First-principles data

Compound, Symmetry, observed, Theory, ωp [eV], "vF,rms [×10⁵ m/s]", ρλ [×10⁻¹⁶ Ω m²], "ωp,min [eV]", Largest principal value of ωp [eV], Figure of merit ρλ along the optimal transport axis [×10⁻¹⁶ Ω m²]
Ba6IrF, "R-3, #148", -, r²SCAN, 1.48, 2.79, 65.4, 1.41, 1.59, 59.7
RuO2, P21/c, "RuO2 (P42/mnm): plasma energy = 5.22 eV (Drude term of Drude-Lorentz fit, bulk)", r²SCAN, 0.81, 1.07, 85.5, 0.76, 0.90, 69.1
CaAu6Ge2, P4/mmm, -, r²SCAN, 5.63, 8.74, 14.2, 5.11, 5.88, 13.3
NdRhSn, "P-62m, #189", -, r²SCAN, 2.90, 2.98, 19.8, 2.67, 3.31, 15.2